Calculated properties

Hg2Cd2Mg2Te5S (space group C2)
functional: r2SCAN meta-GGA
cell volume per atom: 33 Å³ per atom

Ni2GaSi (space group P63/mmc)
functional: r2SCAN meta-GGA
cell volume per atom: 12 Å³ per atom